Calculated properties

compound  symmetry  case  theory  remark  result
β-Ga2O3  C2/m  Ca on Ga's site next to Zr on Ga's site  HSE06  -  net spin moment (charge +1) 1 μB; net spin moment (charge 0) 0 μB
cubic yttrium sesquioxide  Ia-3  zinc substituting for yttrium  HSE06  some electrons of Zn_Y(-3) may be the host's own  net spin moment (charge -3) 0 μB
elemental silicon  -  carbon-arsenic pair (C_Si–As_Si)  HSE06  -  net spin moment (charge +1) 0 μB; net spin moment (charge 0) 1 μB; net spin moment (charge -1) 0 μB
quartz (silicon(IV) oxide)  P3221  oxygen-arsenic pair (O_i–As_Si)  HSE06  the host may rearrange around As_Si–O_i(-3); As_Si–O_i(-3) may not be converged  net spin moment (charge -3) 0 μB
corundum (aluminum(III) oxide)  -  copper-lanthanum pair (Cu_i–La_Al)  HSE06  the host may rearrange around La_Al–Cu_i(-1)  net spin moment (charge -1) 0 μB
zinc monoselenide  -  vacancy-chlorine pair (V_Se–Cl_Se)  HSE06  the host may rearrange around Cl_Se–v_Se(-1)  net spin moment (charge -1) 0 μB
baddeleyite-type hafnium(IV) oxide  -  lithium-sulfur pair (Li_i–S_O)  HSE06  S_O–Li_i(+7) may not be converged; the host may rearrange around S_O–Li_i(+7); a level of S_O–Li_i may be missing  net spin moment (charge +7) 0 μB
cuprite red copper oxide  -  nitrogen-magnesium pair (N_O–Mg_Cu)  HSE06  Mg_Cu–N_O(+1) has rearranged away from the named sites  net spin moment (charge +1) 1 μB